monoclinic Ba₂Ir₂Ga₂B (space group C2/m, No. 12) | DFT (r2SCAN) | bulk resistivity times mean free path along the axis where the product is largest: 27.3 ×10⁻¹⁶ Ω m²
trigonal Sb₃TeAt₇ (space group P3m1, No. 156) | r²SCAN+rVV10 | atomic volume: 41.7 A^3/atom
trigonal NaCdAcBr₆ (space group P3̄1c, No. 163) | r²SCAN+rVV10 | average volume of sodium atoms by Bader partitioning: 9.9 Å³ | average volume of cadmium atoms by Bader partitioning: 16.9 Å³ | average volume of actinium atoms by Bader partitioning: 25.6 Å³ | average volume of bromine atoms by Bader partitioning: 40.6 Å³
Y4Ni2Pd (space group I-42d) | DFT (r2SCAN) | zz component of the Y electric-field-gradient tensor in its principal axis system: -2.37 ×10²¹ V/m² | electric field gradient asymmetry η at the yttrium nucleus: 0.76 | zz component of the Ni electric-field-gradient tensor in its principal axis system: -7.20 ×10²¹ V/m² | electric field gradient asymmetry η at the nickel nucleus: 0.53 | Ni quadrupolar coupling constant CQ (absolute value): 28.2 MHz | position of the highest-frequency peak in the nickel NQR spectrum: 14.8 MHz
Hg3CdTe4 (space group P-43m) | GW (G₀W₀@HSE06) | calculated band gap: 0.43 eV
CaLaIr2Al (space group Imm2) | DFT (r2SCAN) | average interband contribution to Im(ε) in the 800–2500 nm range: 29
rhombohedral K₃Cu(CN)₄ (space group R3c, No. 161) | DFT (r2SCAN) | E_form: -0.33 eV/atom
SiP (space group C2/m) | r²SCAN+rVV10 shifted to the HSE06 gap | calculated onset energy in excess of the band gap Eg: 0.69 eV | direct absorption onset at α = 10 μm⁻¹: 3.22 eV | direct absorption coefficient at 589 nm: 0.45 per μm | ideal PCE at 0.5 μm absorber thickness (direct transitions only): 14.6 %